First-principles data

monoclinic SmDy3S6 [P2_1/m]
functional: DFT-HSE06
remark: 4f levels left out
theoretical E_gap: 1.84 eV

tetragonal SrCrNiAs2 [I-4m2]
functional: DFT-r2SCAN
theoretical E_gap: 0.00 eV